CdAg [No. 187]; revPBE; Debye temperature Θ_D from the average sound velocity: 195.3 K
NbTiC2 [No. 123]; r²SCAN; Debye temperature Θ_D from the average sound velocity: 873.4 K
HfTiCN [No. 123]; PBEsol; Debye temperature Θ_D from the average sound velocity: 681.1 K
B3NP2 [Imm2]; PET-OMAD-S (machine-learned potential); Debye temperature Θ_D from the average sound velocity: 1126 K
AlB2-type YB2 [No. 191]; PBE; Debye temperature Θ_D from the average sound velocity: 785.1 K
Al3N2As [No. 156]; PBE; Debye temperature Θ_D from the average sound velocity: 497.8 K
marcasite RuP2; PBE; Debye temperature Θ_D from the average sound velocity: 638.8 K
wurtzite GaN [No. 186]; PBEsol; Debye temperature Θ_D from the average sound velocity: 618.9 K; vs lab value: Debye temperature = 600 K (wurtzite)
ordered PbHf0.5Ti0.5O3 [No. 99]; SevenNet-0 (machine-learned potential); Debye temperature Θ_D from the average sound velocity: 306.0 K
InGaAl2Sb4 [P-4m2]; PBE; Debye temperature Θ_D from the average sound velocity: 244.9 K
ordered Hf0.25Zr0.75O2 [No. 21]; PBEsol; Debye temperature Θ_D from the average sound velocity: 372.7 K
ordered Ge0.875Sn0.125 [No. 31]; r²SCAN; Debye temperature Θ_D from the average sound velocity: 330.8 K
CrCdTe2 [No. 8]; PET-OMat-S (machine-learned potential) (remark: not the ground state; doubtful); Debye temperature Θ_D from the average sound velocity: 130.3 K
RuSb4 [P21/c]; PBE; Debye temperature Θ_D from the average sound velocity: 212.3 K
ordered Si0.5Ge0.5 [No. 194]; PET-OMat-S (machine-learned potential); Debye temperature Θ_D from the average sound velocity: 226.5 K
Al2PbTe4 [No. 97]; rev-vdW-DF2; Debye temperature Θ_D from the average sound velocity: 161.6 K
In2Ga2As3Sb [Cm]; SevenNet-l3i5 (machine-learned potential); Debye temperature Θ_D from the average sound velocity: 222.3 K
Al2GaF9 [No. 123]; PBEsol; Debye temperature Θ_D from the average sound velocity: 666.5 K
hexagonal diamond Si; PBE; Debye temperature Θ_D from the average sound velocity: 626.7 K; vs lab value: Si (Fd-3m): Debye temperature = 658 K (value at 0 K)
4H-SiC, initial structure: P63mc; PBE; Debye temperature Θ_D from the average sound velocity: 1144 K; vs lab value: Debye temperature = 1300 K (4H, 300 K)
AlGa6Sb7 [No. 44]; MACE-MPA-0 (machine-learned potential); Debye temperature Θ_D from the average sound velocity: 237.7 K
ordered Cd0.5Zn0.5Se [No. 156]; PBEsol+D3; Debye temperature Θ_D from the average sound velocity: 198.7 K
TiSi4C5 [No. 160]; GFN1-xTB (tight binding); Debye temperature Θ_D from the average sound velocity: 813.1 K
AlScO3 [No. 161]; RPBE; Debye temperature Θ_D from the average sound velocity: 765.4 K
ZnTe [P6422]; revPBE; Debye temperature Θ_D from the average sound velocity: 201.4 K; vs lab value: ZnTe (zincblende, F-43m): Debye temperature = 223 K (from elastic constants, low-temperature limit)
AlSc5N6 [No. 157]; PBE; Debye temperature Θ_D from the average sound velocity: 621.5 K
Zn2Na [No. 191]; PBEsol; Debye temperature Θ_D from the average sound velocity: 273.8 K
MgBaS2 [No. 166]; PBE; Debye temperature Θ_D from the average sound velocity: 282.6 K
ordered Al2BiAs0.5Sb0.5 [No. 111]; r²SCAN; Debye temperature Θ_D from the average sound velocity: 266.2 K
ZnN2H4S [P21]; PBEsol; Debye temperature Θ_D from the average sound velocity: 386.3 K
CsKHCl [P4mm]; PBEsol; Debye temperature Θ_D from the average sound velocity: 158.6 K
FeMn [No. 221]; LDA; Debye temperature Θ_D from the average sound velocity: 551.6 K